formula & system & theory & remark & quadrupole coupling C_Q of ⁷¹Ga [MHz] & field-gradient asymmetry η \\
\hline
amorphous InGaZnO4 (cooled at 270 K/ps) & Ga atom (bonded to 4 O; 2.77 Å from the defect) at interstitial H (charge -1; as a hydroxyl; nearest metals Zn at 2.5 Å, Ga at 2.6 Å, Zn at 2.6 Å, Ga at 2.8 Å and In at 2.8 Å) & r2SCAN meta-GGA & such values missed their lab check; a learned potential made the glass; it may ionize in a larger cell; metals trap two of the electrons, and in HSE06 such forms are almost never as stable as charge +1 & -20.0 & 0.27 \\